Simulation summary

With r2SCAN+rVV10, we obtain for rutile-phase TiO2 containing 3 V and 1 Li in place of Ti atoms per 16 formula units (stress-free P1 structure, lowest-energy arrangement identified) (remark: not checked against measurements) a relative contribution of O orbitals to the VB edge of 0.97, a proportion of the conduction band edge derived from vanadium states of 0.64, a proportion of the conduction band edge derived from titanium states of 0.22 and a proportion of the conduction band edge derived from oxygen states of 0.14.
With r2SCAN+rVV10, we obtain for Be-doped rock-salt SrO (2 Be replacing Sr in 16 formula units) (one special quasirandom structure, stress-free, space group P-1) (remark: not checked against measurements) a relative contribution of O orbitals to the VB edge of 0.91, a relative contribution of Sr orbitals to the VB edge of 0.09, a proportion of the conduction band edge derived from strontium states of 0.92 and a proportion of the conduction band edge derived from oxygen states of 0.08.
Calculations on the RP-type layered perovskite Sr5Sn4O13 (stress-free, space group Cmc21) with r2SCAN+rVV10 (remark: not checked against measurements) yield a relative contribution of O orbitals to the VB edge of 0.95, a proportion of the conduction band edge derived from oxygen states of 0.48, a proportion of the conduction band edge derived from tin states of 0.47 and a proportion of the conduction band edge derived from strontium states of 0.06.
With r2SCAN+rVV10, we obtain for perovskite BaZrO3 with 1 In for Zr and 1 Ta for Zr in 8 formula units (lowest arrangement found, stress-free, space group P-1) (remark: not checked against measurements; its symmetry isn't settled) a relative contribution of O orbitals to the VB edge of 0.87, a relative contribution of In orbitals to the VB edge of 0.10, a proportion of the conduction band edge derived from zirconium states of 0.53, a proportion of the conduction band edge derived from tantalum states of 0.38 and a proportion of the conduction band edge derived from oxygen states of 0.06.